{"compound": "pyrite-type RhSe2", "method": "r2SCAN", "Rh 4d contribution to N(EF) in states per eV per Rh atom": 1.01, "Se 4p contribution to N(EF) in states per eV per Se atom": 0.49}
{"compound": "tetragonal AlIn2Sc9", "space_group": "P4/mmm", "method": "r2SCAN", "Sc 3d contribution to N(EF) in states per eV per Sc atom": 0.72, "In 5s contribution to N(EF) in states per eV per In atom": 0.003, "In 5p contribution to N(EF) in states per eV per In atom": 0.15, "Al 3p contribution to N(EF) in states per eV per Al atom": 0.17}
{"compound": "orthorhombic Pt5Mo", "space_group": "Cmmm", "method": "r2SCAN", "Mo 4d contribution to N(EF) in states per eV per Mo atom": 1.49, "Pt 5d contribution to N(EF) in states per eV per Pt atom": 0.77}
{"compound": "orthorhombic Ga3InSr2", "space_group": "Fmmm", "method": "r2SCAN", "Sr 4d contribution to N(EF) in states per eV per Sr atom": 0.41, "In 5s contribution to N(EF) in states per eV per In atom": 0.007, "In 5p contribution to N(EF) in states per eV per In atom": 0.44, "Ga 4s contribution to N(EF) in states per eV per Ga atom": 0.007, "Ga 4p contribution to N(EF) in states per eV per Ga atom": 0.37}